CsPaIrO6 in Imma
functional: DFT (r2SCAN)
me*: 1.00 m_0

CaMg30ZnO32 in P4/mmm, No. 123
functional: DFT (r2SCAN)
me*: 0.38 m_0

Mn3O4F2 in P21/c, No. 14
functional: r²SCAN+U
me*: 1.90 m_0

Li2BeH4 in P21/c
functional: DFT (r2SCAN)
me*: 0.71 m_0

U(C2O4)2·2H2O in C2/c, No. 15
functional: r²SCAN+rVV10
me*: 8.10 m_0

Li2ZnSiSe4 in I-4, No. 82
functional: DFT (r2SCAN)
me*: 0.72 m_0

LiY3Si2O8F2 in C2/c, No. 15
functional: DFT (r2SCAN)
me*: 1.10 m_0

Cd2(SO4)(OH)2 in P21/c, No. 14
functional: DFT (r2SCAN)
me*: 0.43 m_0

Na3Sn2ClF6 in R-3c
functional: DFT (r2SCAN)
me*: 0.68 m_0

KHgPS4 in P21/m, No. 11
functional: r²SCAN+rVV10
me*: 1.10 m_0

Hg6Si2O7 in C2/m
functional: DFT (r2SCAN)
me*: 0.88 m_0

Ba3Ac2PuN6 in C2/m
functional: DFT (r2SCAN)
me*: 0.75 m_0

MgCo2SbO6 in R3, No. 146
functional: r²SCAN+U
me*: 3.40 m_0

PtSi3P2 in P1, No. 1
functional: DFT (r2SCAN)
me*: 0.26 m_0

KCd2IO6 in R3, No. 146
functional: DFT (r2SCAN)
me*: 0.34 m_0

K2PbCl2F2 in I4/mmm, No. 139
functional: r²SCAN+rVV10
me*: 0.79 m_0

TlEu(CO3)2 in C2/c, No. 15
functional: DFT (r2SCAN)
me*: 12.00 m_0

CdNi2Cl6 in P-31m, No. 162
functional: r²SCAN+U+rVV10
me*: 49.00 m_0

Hg2CrPaO6 in R-3, No. 148
functional: r²SCAN+U
me*: 0.64 m_0

C13H8Cl4N2 in P-1, No. 2
functional: r²SCAN+rVV10
me*: 4.70 m_0

C11H11N3O2 in Cc, No. 9
functional: r²SCAN+rVV10
me*: 6.70 m_0

NaAs in P212121, No. 19
functional: DFT (r2SCAN)
me*: 0.39 m_0

Ge4SiSe6 in Cc, No. 9
functional: r²SCAN+rVV10
me*: 2.00 m_0

SrCa2As2 in P-3m1
functional: r²SCAN+rVV10
me*: 0.78 m_0

CsH2PO3Se in Cm, No. 8
functional: DFT (r2SCAN)
me*: 0.46 m_0

C12H26Br2CaN6O8 in P-1, No. 2
functional: r²SCAN+rVV10
me*: 3.40 m_0

KLaSe2 in R-3m
functional: r²SCAN+rVV10
me*: 0.65 m_0

C5H7Cl2NO2 in P21/c
functional: r²SCAN+rVV10
me*: 3.90 m_0

manganese(II,III) oxide in Pbcm, No. 57
functional: r²SCAN+U
me*: 2.00 m_0

LaLuS3 in Cmcm, No. 63
functional: DFT (r2SCAN)
me*: 0.55 m_0

Tm3InS6 in Pnnm, No. 58
functional: DFT (r2SCAN)
me*: 0.54 m_0

C17H12N2O4 in P-1, No. 2
functional: r²SCAN+rVV10
me*: 23.00 m_0